Computed values

orthorhombic NbTi5C2N4 (space group No. 38) / MACE-MPA-0 (machine-learned potential) (remark: without LO-TO splitting) / highest Γ-point phonon frequency: 669 cm-1